First-principles data

Calculations on the (010) surface of GaO [Immm] (9.9 Å film) with HISS yield an ionization potential of 6.16 eV.
With PBEsol, we obtain for O on the F site in rhombohedral Ag₈SF₆ [R-3] (1 of 12 replaced) a substitution energy of 2.10 eV.
With optB88-vdW, we obtain for a sheet of La2SeSTe4 [Amm2] (1 layer) (remark: doubtful: the differences between the cells may be largely numerical noise or rounding) a work function of 5.19 eV.
With PET-MAD-S 1.6 (machine-learned potential), we obtain for B on the C site in cubic HfRu₃C (hafnium ruthenium carbide) [Pm-3m] (1 of 8 replaced) a substitution energy of -0.61 eV.
Calculations on a neutral O vacancy defect (site 1 of 3) in triclinic Sr₂ZrTaO₆ (strontium zirconium tantalum oxide) [P-1] (vs. pure elements, 30 atoms/cell) with SevenNet-l3i5 (machine-learned potential) yield a formation energy of 5.71 eV.
Calculations on a neutral Te vacancy defect (site 5 of 8) in monoclinic BiSn₂Sb₃Te₈ [Cm] (42 atoms per supercell) with r²SCAN+rVV10 yield a mean outward shift of the defect site's first shell of neighbours of -0.116 Å and a largest shift of a host atom of 0.228 Å.
Calculations on a neutral O interstitial in In2Ga5As6Sb [R3m] (42-atom cell) with LDA yield a theoretical gap between filled and empty levels of 0.025 eV.
Calculations on monoclinic Y₃Ru₂Ge₄ (yttrium ruthenium germanide) [C2/m] with PBEsol yield a volume of 19.2 Å³ per atom.
Calculations on the (100) surface of tetragonal Ta₂MoSi₂ (tantalum molybdenum silicide) [P4/mbm] (13.1 Å slab) with HSE06 yield a density of states within about 0.2 eV of the Fermi level of 0.315 states/eV per atom.
With PBEsol, we obtain for tetragonal La₃RhSe₂ (lanthanum rhodium selenide) [I4/mmm] a volume of 26.9 Å³ per atom.
Calculations on triclinic Cs-Rb-Hg compound CsRb₃Hg₄ [P1] with r2SCAN yield a mean distance from Rb to its 13 nearest neighbours of 4.140 Å.
With TASK, we obtain for Re on the Ga site (site 2 of 2) in monoclinic CaGa₄O₇ (calcium gallium oxide) [C2/c] (1 of 8 replaced) a net spin moment of the cell of 2 μB and a largest spin moment on one atom of 1.792 μB.
Calculations on the (11-20) surface of trigonal K₂CuIrH₆ (potassium copper iridium hydride) [P-3m1] (11.3 Å slab) with HSEsol yield a theoretical smallest direct gap of 2.789 eV.
Calculations on Pb on the Si site (site 5 of 6) in trigonal Si₃GeSn₂ [P3m1] (1 of 18 replaced) with HSE06 yield a density of states within about 0.4 eV of the Fermi level of 0.129 states/eV per atom.
With vdW-DF, we obtain for the monoclinic InLiSi₂O₆(001) surface [C2/c] (5.1 Å slab) (remark: doubtful: it includes the strain energy of another functional's geometry) a surface energy of 1.29 J/m².
With PBEsol+D3(BJ), we obtain for the monoclinic Au-Ga compound Au₂Ga₅(001) surface [C2/c] (12.3 Å slab) a work function of 4.41 eV.
With r2SCAN, we obtain for a neutral Ni vacancy in TiPdNiAl [F-43m] (32-atom cell) a density of states within about 0.4 eV of the Fermi level of 0.732 states/eV per atom.
With r²SCAN+SOC, we obtain for neutral antisite Bi on the As sublattice in monoclinic Sc₄AsSb₂Bi [P2/m] (vs. pure elements, 32 atoms/cell) (remark: doubtful: it includes the strain energy of another functional's geometry) a formation energy of 1.36 eV.
With rVV10, we obtain for a neutral Cl vacancy defect in triclinic Hg₃As₂Cl₂ [P-1] (vs. pure elements, 35 atoms/cell) a formation energy of 2.45 eV.
Calculations on a neutral Fe vacancy defect in tetragonal BaFeP (barium iron phosphide) [P4/nmm] (24 atoms per supercell) with HSE12s yield a density of states within about 0.4 eV of the Fermi level of 0.473 states/eV per atom.
Calculations on monoclinic Ir₂Na₂Rb₃KBr₁₂ [Cm] with PET-MAD-S 1.6 (machine-learned potential) yield a volume of 32.9 Å³ per atom.
With HSE06, we obtain for a slab cut parallel to the (100) plane of Ta-W-Mo compound Ta₃W₂Mo (thickness t ≈ 8 Å (ordered-cell indices)) a theoretical band gap of 0.00 eV.
Calculations on the tetragonal Fe-Pt-Pd compound Fe₅Pt₄Pd(110) surface [P4/mmm] (7.6 Å slab) with PBEsol yield a work function of 5.02 eV.
Calculations on the (001) surface of tetragonal Sc₂TiNbGe₂ (scandium titanium niobium germanide) [P-4m2] (14.6 Å slab) with PET-OMAD-S (machine-learned potential) yield a surface energy of 0.93 J/m².